Crystal  Space group  System  Functional  Remark  Result
In2GaAl2N5  I-4m2  -  DFT (LDA)  doubtful: it includes the strain energy of another functional's geometry  formation energy from the elements -0.89 eV/atom
W8NbMo  P-1  -  DFT (r2SCAN)  doubtful  D(E) averaged from about 0.2 eV below to about 0.2 eV above EF 0.420 states/eV per atom
KAsTe2  R3m  -  PET-MAD-S 1.6+D3(BJ) (machine-learned potential)  -  atomic volume 31.5 Å³/atom
Zr2NbB6  P6/mmm  -  DFT (r2SCAN)  -  formation energy from the elements -0.96 eV/atom
NbTiSi  I4/mmm  lattice fixed to that of HfTiSi  MS0  -  D(E) averaged from about 0.2 eV below to about 0.2 eV above EF 0.666 states/eV per atom
MoPt2Ag  P4/mmm  -  HISS+SOC  -  calculated band gap Eg 0.00 eV
MgScInAl  Pmmm  -  DFT (r2SCAN)  -  lattice parameter a 4.268 angstrom; b lattice parameter 4.320 angstrom; lattice constant c 4.377 angstrom; D_calc 4.343 g/cc; nearest-neighbor distance averaged over all atoms 3.036 angstrom
MgZn2SeTeS  Cm  -  DFT-PBEsol  doubtful  total (electronic + ionic) dielectric constant 9.8